Calculated properties

WC gives the (110) surface of PtAgCu2 (space group Pmm2) (4.4 Å film) (remark: doubtful: it includes the strain energy of another functional's geometry) a surface formation energy of 1.71 J/m².